First-principles data

We ran HSE06 on r2SCAN geometries on an O atom (bonded to 1 In and 2 Ga; 3.30 Å from the defect) at interstitial H (charge -1; as H on metal; nearest metals In at 1.8 Å, Ga at 2.8 Å, In at 3.1 Å, In at 3.1 Å and Zn at 3.2 Å) in amorphous InGaZnO4 of low density (4.75 g/cm³) (remark: such values missed their lab check; a learned potential made the glass; usually not the lowest form at this charge) and found that its quadrupole coupling C_Q of ¹⁷O is 5.26 MHz.
When an O atom (bonded to 3 In and 1 Ga at 2.06 to 2.38 Å) in non-crystalline In–Ga–Zn oxide with [In]:[Ga]:[Zn] = 4:1:1 (quenched sample no. 1, free of defects) is calculated with r2SCAN with semicore states (remark: such values missed their lab check; a learned potential made the glass), the quadrupole coupling C_Q of ¹⁷O is 1.90 MHz.
When an O atom (bonded to 3 In; 3.55 Å from the defect) at an O vacancy (charge 0; the missing O was bonded to 2 In and 1 Ga; nearest metals In at 1.7 Å, In at 2.3 Å, Ga at 2.4 Å, Ga at 3.1 Å and Zn at 3.5 Å) in amorphous In-Ga-Zn oxide (In:Ga:Zn = 3:1:2) is calculated with r2SCAN meta-GGA (remark: such values missed their lab check; a learned potential made the glass; it may ionize in a larger cell), the quadrupole coupling C_Q of ¹⁷O is 5.98 MHz and the field-gradient asymmetry η is 0.56.
When an O atom (bonded to 2 Ga and 1 Zn at 1.86 to 2.06 Å) in non-crystalline In–Ga–Zn oxide with [In]:[Ga]:[Zn] = 1:1:4 (quenched sample no. 1, free of defects) is calculated with r2SCAN with semicore states (remark: such values missed their lab check; a learned potential made the glass), the quadrupole coupling C_Q of ¹⁷O is 4.36 MHz.